Calculated properties

AgBiO2 (R-3m) by PET-MAD-S 1.6+D3(BJ) (machine-learned potential) => cell volume per atom 18 Å3/atom
hexagonal Cs2RbMn3F9 (P63/mmc) by PBE+U => computed k-mesh bandgap (can be wider than the actual bandgap, values under 0.1 eV given as 0) 4.27 eV